r²SCAN predicts that intermetallic YRh₃In₂ in P-3m1 has a computed bandgap energy of 0.00 eV.